Q: What does r2SCAN+rVV10 give for Cu2KSe4Ta (Ama2)?
A: The compression modulus is 27 GPa.